[MACE-MPA-0 (machine-learned potential)] tetragonal FePd₂Al₃ (P4/mmm, tetragonal): average volume per atom = 13 Å3/atom
[r2SCAN] orthorhombic Pb₂ZnS₃ (Immm, orthorhombic): average volume per atom = 23 Å3/atom
[SevenNet-0+D3(BJ) (machine-learned potential)] monoclinic C₁₈H₈N₄O₂ (C2/m, monoclinic), uniaxial strain ∥ [100]: +1%: strain energy = 0.025 meV/atom, uniaxial stress (tension positive) = 0.025 GPa
[HSE06] monoclinic silver pyrosilicate (Ag₆Si₂O₇) (P2/c, monoclinic): computed bandgap energy = 1.4 eV